First-principles data

1. boron diffusing along a symmetric Σ3 (112)[1-10] tilt grain boundary in BCC molybdenum: r2SCAN meta-GGA (remark: this method missed its lab check) substitutional B energy relative to the most stable B site there 1.09 eV, excess energy of B on an interstitial site over the most favorable B configuration there 0.00 eV